{"compound": "monoclinic ZrO₂", "space_group": "P2₁/c, No. 14", "system": "Ge_{Zr}-Mg_{Zr} complex", "method": "HSE06 hybrid DFT", "metastable double acceptor level (−/2−) above Ev [eV]": 1.31, "metastable double acceptor level (−/2−) below Ec [eV]": 3.90, "metastable triple acceptor level (2−/3−) above Ev [eV]": 4.12, "metastable triple acceptor level (2−/3−) below Ec [eV]": 1.09, "metastable transition level (3−/4−) above Ev [eV]": 3.90, "metastable transition level (3−/4−) below Ec [eV]": 1.31}
{"compound": "alpha-Al₂O₃", "system": "Ge_{Al}-Hf_{Al} complex", "method": "r2SCAN meta-GGA", "remark": "some electrons of Ge_Al–Hf_Al(-4) may be the host's own; Ge_Al–Hf_Al(-4) may not be converged; the host may rearrange around Ge_Al–Hf_Al(-4)", "metastable transition level (3−/4−) above Ev [eV]": 7.18}
{"compound": "m-HfO₂", "system": "Mg_{Hf}-Hᵢ complex", "method": "r2SCAN meta-GGA", "metastable acceptor level (0/−) above Ev [eV]": 0.08, "metastable triple acceptor level (2−/3−) above Ev [eV]": 2.74}
{"compound": "InGaZnO4", "space_group": "P2/m", "system": "Mg on Zn's site next to a vacancy of In, an ordered alloy", "method": "r2SCAN meta-GGA", "remark": "Mg_Zn–v_In(-2) can rearrange into a lower defect; Mg_Zn–v_In can rearrange into a lower defect", "metastable double acceptor level (−/2−) above Ev [eV]": 0.42}
{"compound": "β-Ga2O3", "space_group": "C2/m", "system": "In on Ga's site next to N on O's site", "method": "HSE06 hybrid DFT", "remark": "In_Ga–N_O(+4) can rearrange into a lower defect; In_Ga–N_O(+4) has rearranged away from the named sites; In_Ga–N_O(+4) may not be converged; the host may rearrange around In_Ga–N_O(+4)", "metastable transition level (4+/3+) above Ev [eV]": 0.63, "metastable transition level (4+/3+) below Ec [eV]": 3.55}
{"compound": "low quartz (SiO₂)", "system": "As_{Si}-C_{Si} complex", "method": "r2SCAN meta-GGA", "metastable donor level (+/0) above Ev [eV]": 3.31}
{"compound": "ordered Hf₀.₅Zr₀.₅O₂", "space_group": "Pc, No. 7", "system": "La_{Hf}-Si_{Hf} complex, an ordered alloy", "method": "r2SCAN meta-GGA", "remark": "some electrons of La_Hf–Si_Hf(-3) may be the host's own", "metastable triple acceptor level (2−/3−) above Ev [eV]": 4.46}
{"compound": "hafnon (HfSiO₄)", "system": "V_{Hf} defect", "method": "HSE06 hybrid DFT", "remark": "v_Hf(-4) may not be converged", "metastable transition level (3−/4−) above Ev [eV]": 1.95, "metastable transition level (3−/4−) below Ec [eV]": 5.29}
{"compound": "4H-SiC", "space_group": "P6₃mc, No. 186", "system": "F_{C}-Ge_{Si} complex", "method": "HSE06 hybrid DFT", "metastable triple donor level (3+/2+) above Ev [eV]": 1.03, "metastable triple donor level (3+/2+) below Ec [eV]": 2.12, "metastable double donor level (2+/+) above Ev [eV]": 0.82, "metastable double donor level (2+/+) below Ec [eV]": 2.32}